Simulation summary

Within SevenNet-l3i5 (machine-learned potential), Hf2Ta3MoC6 (P-3m1, trigonal) (remark: without LO-TO splitting) is found to have a top optical phonon of 682 cm⁻¹. Ba2LuVO6 (Fm-3m, cubic) was studied in PBEsol (remark: doubtful: two programs disagree under PBEsol), where its lowest optical phonon at the zone centre (negative if imaginary) equals 87.12 cm⁻¹. Within PET-OMAD-S+D3(BJ) (machine-learned potential), pyrochlore Sc2Si2O7 (Fd-3m) (at 8 GPa) is found to have a lowest optical phonon at the zone centre (negative if imaginary) of 97.84 cm⁻¹. Within HSE06, ScAlN2 (Cm) (on the lattice of GaAlN2) is found to have a calculated band gap of 4.7 eV. Within r2SCAN, BaAg2GeSi (Fmm2, orthorhombic) (remark: doubtful: two programs disagree under PBEsol) is found to have a lattice constant c of 10.59 Å. SnPbGeSi (I212121) was studied in vdW-DF-C09 (remark: doubtful: it includes the strain energy of another functional's geometry), where its energy of mixing from Sn2GeSi and Pb2GeSi in the I212121 structure equals -1.567 meV/atom. Sn3NO4F3 (R3) was studied in PBEsol, where its elastic constant C33 equals 36.16 GPa, its elastic constant C44 equals 2.37 GPa, its Poisson's ratio (Hill average) equals 0.351, its longitudinal speed of sound in a polycrystal equals 2.088 km/s, its transverse speed of sound in a polycrystal equals 1.002 km/s and its elastic Debye temperature equals 129.5 K. ordered W0.25Mo0.75C (P-6m2, hexagonal) was studied in BEEF-vdW, where its energy of formation equals -0.2 eV per atom. Ti2PdSi2 (Immm, orthorhombic) was studied in PBEsol+DMFT, where its calculated band gap equals 0.0 eV. Within r2SCAN, Zr6CO2 (P-31m, trigonal) is found to have an energy of formation of -1.5 eV per atom. TaIrSi2 (Pmc21) was studied in HSE03, where its volume equals 14 Å³ per atom. molybdenum dinitride (MoN2) (P-6m2, hexagonal) (-1% biaxial strain in the (0001) plane) was studied in PBEsol, where its volume equals 9 Å³ per atom.